Simulation summary

low-cristobalite SiO2 (101) facet terminated by single silanols at 4.9/nm², C atom (in C2H6AlO; bonded to 2 H, C and Al) of the adsorbed product of the step O-AlEt2* + H2O → O-AlEt(OH)* + C2H6 (earlier: AlEt3 monomer binds at O-H and loses Et as C2H6), adsorbed at an areal density of 0.61/nm²
functional: PBEsol ΔSCF on r2SCAN+rVV10 geometries
remark: its lab check passed, but had no case like this; the product may have lower forms
C 1s binding energy (referenced to the vacuum level of the adsorbate-free surface, calibrated to one measured line): 289.19 eV